| formula | method | energy of the lowest unoccupied d state relative to the CBM (G0W0 on HSE06) [eV] |
|---|---|---|
| double perovskite Ba2NiO6W | spin-polarised G₀W₀@HSE06 | 0.00 |